Formula, Space group, Theory, Result
CaLa4Y3S8, R-3m, r²SCAN, imaginary part of the dielectric constant due to interband transitions at 3 eV 1.4; imaginary part of the dielectric constant due to interband transitions at 5 eV 4.1
BaRh6SiSb3, P-6m2, r²SCAN, imaginary part of the dielectric constant due to interband transitions at 0.5 eV 40; imaginary part of the dielectric constant due to interband transitions at 0.75 eV 32; imaginary part of the dielectric constant due to interband transitions at 1 eV 23; imaginary part of the dielectric constant due to interband transitions at 1.25 eV 24; imaginary part of the dielectric constant due to interband transitions at 1.5 eV 27; imaginary part of the dielectric constant due to interband transitions at 2 eV 21
Sc5CoIn4, P4/mmm, r²SCAN, imaginary part of the dielectric constant due to interband transitions at 0.5 eV 41; imaginary part of the dielectric constant due to interband transitions at 0.75 eV 32; imaginary part of the dielectric constant due to interband transitions at 1 eV 25; imaginary part of the dielectric constant due to interband transitions at 1.25 eV 20; imaginary part of the dielectric constant due to interband transitions at 1.5 eV 16; imaginary part of the dielectric constant due to interband transitions at 2 eV 16
ScFe6Ge6, P6/mmm, r²SCAN, imaginary part of the dielectric constant due to interband transitions at 0.5 eV 54; imaginary part of the dielectric constant due to interband transitions at 0.75 eV 43; imaginary part of the dielectric constant due to interband transitions at 1 eV 37; imaginary part of the dielectric constant due to interband transitions at 1.25 eV 29; imaginary part of the dielectric constant due to interband transitions at 1.5 eV 26; imaginary part of the dielectric constant due to interband transitions at 2 eV 24
W3O8, Cmmm, r2SCAN+U, imaginary part of the dielectric constant due to interband transitions at 3 eV 0.41; imaginary part of the dielectric constant due to interband transitions at 5 eV 6.2
Ti6AlBi2, P-62m, r²SCAN, imaginary part of the dielectric constant due to interband transitions at 3 eV 12; imaginary part of the dielectric constant due to interband transitions at 5 eV 10
Ag5Se2F2, C2/m, r²SCAN, imaginary part of the dielectric constant due to interband transitions at 3 eV 4.1; imaginary part of the dielectric constant due to interband transitions at 5 eV 4.9
Zr2TiZn5, I4/mmm, r²SCAN, imaginary part of the dielectric constant due to interband transitions at 0.5 eV 57; imaginary part of the dielectric constant due to interband transitions at 0.75 eV 41; imaginary part of the dielectric constant due to interband transitions at 1 eV 29; imaginary part of the dielectric constant due to interband transitions at 1.25 eV 28; imaginary part of the dielectric constant due to interband transitions at 1.5 eV 25; imaginary part of the dielectric constant due to interband transitions at 2 eV 21
Y4ZnPSe2, P2/m, r²SCAN, imaginary part of the dielectric constant due to interband transitions at 0.5 eV 37; imaginary part of the dielectric constant due to interband transitions at 0.75 eV 30; imaginary part of the dielectric constant due to interband transitions at 1 eV 21; imaginary part of the dielectric constant due to interband transitions at 1.25 eV 15; imaginary part of the dielectric constant due to interband transitions at 1.5 eV 11; imaginary part of the dielectric constant due to interband transitions at 2 eV 6.5
BaIn7, P4/mmm, r²SCAN, imaginary part of the dielectric constant due to interband transitions at 0.5 eV 86; imaginary part of the dielectric constant due to interband transitions at 0.75 eV 45; imaginary part of the dielectric constant due to interband transitions at 1 eV 28; imaginary part of the dielectric constant due to interband transitions at 1.25 eV 24; imaginary part of the dielectric constant due to interband transitions at 1.5 eV 25; imaginary part of the dielectric constant due to interband transitions at 2 eV 27
Ba2Pt6SiB, R-3m, r²SCAN, imaginary part of the dielectric constant due to interband transitions at 3 eV 12; imaginary part of the dielectric constant due to interband transitions at 5 eV 5.6
Tb4RhCd, F-43m, r²SCAN, imaginary part of the dielectric constant due to interband transitions at 3 eV 13; imaginary part of the dielectric constant due to interband transitions at 5 eV 5.5
Ni6ZnGa5, Cmmm, r²SCAN, imaginary part of the dielectric constant due to interband transitions at 3 eV 7.5; imaginary part of the dielectric constant due to interband transitions at 5 eV 7.2
Sr3In2Sn2, Immm, r²SCAN, imaginary part of the dielectric constant due to interband transitions at 3 eV 12; imaginary part of the dielectric constant due to interband transitions at 5 eV 5.1
YHfPd4Al2, P-6m2, r²SCAN, imaginary part of the dielectric constant due to interband transitions at 3 eV 13; imaginary part of the dielectric constant due to interband transitions at 5 eV 6.9
Mo3Al8, C2/m, r²SCAN, imaginary part of the dielectric constant due to interband transitions at 3 eV 20; imaginary part of the dielectric constant due to interband transitions at 5 eV 18